lanthanum magnesium oxide (La2MgO4) in Cmce, #64 by DFT (r2SCAN) => mean Bader effective charge QB of La 2.09 e, mean Bader effective charge QB of Mg 1.74 e, mean Bader effective charge QB of O -1.48 e